Calculated properties

Crystal & Case & Method & Remark & Result \\
\hline
gas-phase reaction Si(CH3)3(OCH3) + cyclo[OSiH2OSiH2] → Si(CH3)3(OSiH2OSiH2OCH3) & second reactant: a molecular model of a siloxane ring of two Si; surface modeled: silica & PBE0-D3(BJ)//ωB97X-D3(BJ) & not checked against measurements & 298 K reaction enthalpy -153.7 kJ mol⁻¹ \\
the gas-phase reaction SiBr3CH3 → SiBr2CH3 + Br & - & RPBE//PBE0-D3(BJ) & not checked against measurements & ΔH_298K of reaction 337.4 kJ mol⁻¹ \\
the gas-phase reaction Si(CH3)3(N(C(CH3)(NCH3))(CH3)) → CH3NC(CH3)NCH2 + SiH(CH3)3 & - & ωB97M-V//PBE0-D3(BJ) & not checked against measurements & ΔH_298K of reaction 181.0 kJ mol⁻¹ \\
gas-phase reaction Ir(Me-amd)(CO)2 → Ir(Me-amd)(CO) + CO & Me-amd: N,N'-dimethylacetamidinate & r²SCAN+rVV10//PBE0-D3(BJ) & not checked against measurements & ΔH_298K of reaction 301.1 kJ mol⁻¹ \\
the gas-phase reaction AsCl3 + NH3 → AsCl2(NH2) + HCl & - & ωB97M-V//PBE0-D3(BJ) & not checked against measurements & ΔH_298K for the reaction 31.9 kJ mol⁻¹; ΔG_r at 298 K and 1 bar 29 kJ mol⁻¹; ΔG_r at 500 K and 1 bar 27 kJ mol⁻¹; ΔG_r at 700 K and 1 bar 24 kJ mol⁻¹ \\
oxidative addition reaction Ir(CH₂CHCH₂)(CO)₂ + H₂ → IrH₂(CH₂CHCH₂)(CO)₂ in the gas phase & - & r²SCAN-D4//ωB97X-D3(BJ) & the same calculation in ωB97M-V missed its lab check on transition metals' reaction enthalpies & 298 K reaction enthalpy -33.3 kJ mol⁻¹ \\
gas-phase reaction GeH3(SiH3) → GeH2 + SiH4 & - & PBE0-D3(BJ) & not checked against measurements & ΔH_298K for the reaction 178.3 kJ mol⁻¹; entropy of reaction at 298 K and 1 bar 133 J/(mol K) \\
ligand-exchange pathway from Ga(C₂H₅)₃ + Si₂H₆ to GaH(C₂H₅)₂ + CH₃CH₂SiH₂SiH₃ in the gas phase & - & PBE0-D3(BJ)//ωB97X-D3(BJ) & not checked against measurements & 298 K reaction enthalpy -13.0 kJ mol⁻¹ \\
the gas-phase reaction CH3C(CH2)CH3 → CH3C(CH2)CH2 + H & - & ωB97M-V//PBE0-D3(BJ) & - & ΔH_298K of reaction 371.6 kJ mol⁻¹ \\
the gas-phase ligand exchange IrCl(CO)3 + Zn(C2H5)2 → Ir(C2H5)(CO)3 + Zn(C2H5)Cl & - & ωB97M-V//ωB97X-D3(BJ) & not checked against measurements & 298 K reaction enthalpy -45.3 kJ mol⁻¹; reaction Gibbs energy Δ_rG at 100 °C and 1 bar -47.0 kJ mol⁻¹; reaction Gibbs energy Δ_rG at 200 °C and 1 bar -47.5 kJ mol⁻¹; reaction Gibbs energy Δ_rG at 300 °C and 1 bar -47.9 kJ mol⁻¹; reaction Gibbs energy Δ_rG at 400 °C and 1 bar -48.3 kJ mol⁻¹ \\
gas-phase oxidative addition Ir(EtCp) + H2O → IrH(EtCp)(OH) & - & PW6B95-D3(BJ)//ωB97X-D3(BJ) & the same calculation in ωB97M-V missed its lab check on transition metals' reaction enthalpies; strong spin-orbit coupling is left out & 298 K reaction enthalpy -271.5 kJ mol⁻¹ \\
the gas-phase reaction Al(CH3CH(CH3)O)(C2H5)2 → Al(CH3CH(CH3)O)(C2H5) + C2H5 & - & optB88-vdW//PBE0-D3(BJ) & not checked against measurements & ΔH_298K of reaction 294.7 kJ mol⁻¹ \\